First-principles data

r²SCAN gives wurtzite SiGe (P63mc) a V/N of 21 Å^3/atom.